formula & case & functional & remark & ¹⁷O quadrupole coupling C_Q (eQV_zz/h) [MHz] \\
\hline
amorphous InGaZnO4 with a low mass density of 5.24 g cm⁻³ & O atom (bonded to 3 In at 2.04 to 2.11 Å), quenched structure 4, no defects & LAK on r²SCAN geometries & such values missed their lab check; a learned potential made the glass & 4.57 \\